First-principles data

Formula & Symmetry & Case & Method & WF [eV] \\
\hline
C2 F1 Sc4 & R-3m & (11-20) slab, t$_{film}$ = 8.2 Å & HISS & 3.09 \\
Cu1 La2 Si2 Zn1 & P-6m2 & (11-20) slab, t$_{film}$ = 8.3 Å & r2SCAN+SOC & 3.45 \\
La3 Sr1 Zn2 & P4/mmm & (101) slab, t$_{film}$ = 10.9 Å & HSEsol & 3.05 \\
Hf3Ti3GeSi2 & P-62m & (10-10) surface, 18.1 Å film & HSE06 & 3.85 \\
Ge2 Mn6 P1 & P-62m & (10-10) slab, t$_{film}$ = 16.4 Å & r2SCAN & 4.28 \\
Ag1 Zn1 Zr4 & P4/mmm & (110) slab, t$_{film}$ = 9.2 Å & r2SCAN+D3(BJ)-ATM & 4.06 \\
Ag2 Ti1 & P6/mmm & (10-11) slab, t$_{film}$ = 6.7 Å & HSE06 & 4.32 \\
Co2Pt4CuAl & Cm & (010) surface, 6.8 Å film & HSE06 & 4.61 \\